formula, symmetry, system, method, remark, theoretical minimum direct energy gap [eV]
monoclinic Cd₅SSe₂Te₂, Cm, "(010) face, 8.8 Å film", HSE, -, 2.201
Rb2O, R-3m, "(11-20) surface, 4.2 Å film", AM05, "doubtful: the cells may differ in a second way, such as a distortion that only some of them made, so their differences needn't come from the stated change", 1.439
Pb2Cd2S3Te, Cm, "(010) surface, 6.1 Å film", HSE, "doubtful: the cells may differ in a second way, such as a distortion that only some of them made, so their differences needn't come from the stated change", 2.350
MgTi₃O₆, -, "film, in (112̄0) orientation,, about 8 Å thick (on the ordered crystal's own axes)", HISS, -, 1.014